Computed values

W2TiS5Te in No. 8, (001) biaxial strain, ε = -1% by HSE06+D3 → volume per atom 19.6 Å³/atom
ordered CaAl1.5Ga2.5 in No. 38 by optPBE-vdW → volume per atom 21.2 Å³/atom
C2Cl6Zn in P21/c, at 2 GPa by MACE-MPA-0+D3(BJ) (machine-learned potential) → volume per atom 22.3 Å³/atom
Cs3SbO4 in No. 44 by MACE-MPA-0+D3(BJ) (machine-learned potential) → volume per atom 26.7 Å³/atom